{"compound": "BaAlSn", "space_group": "P-6m2, #187", "system": "in the unit cell of BaAlGe", "method": "DFT (r2SCAN)", "remark": "without LO-TO splitting", "highest Γ-point phonon frequency [cm⁻¹]": 405}
{"compound": "Sn2VSiGe4", "space_group": "Pm, #6", "system": "in the unit cell of Sn2PbSiGe4", "method": "DFT (LDA)", "magnetic moment per atom [μ_B/atom]": 0.1}